Calculated properties

HSE06 on r2SCAN geometries run on InGaZnO4 with an amorphous structure, In atom (bonded to 5 O; 3.19 Å from the defect) at an O vacancy (charge +2; the missing O was bonded to 2 In and 1 Ga; nearest metals In at 2.3 Å, In at 2.5 Å, Ga at 3.0 Å, In at 3.2 Å and Ga at 3.4 Å) (remark: such values missed their lab check, which had only other elements; a learned potential made the glass) finished: C_Q(¹¹⁵In) = -240 MHz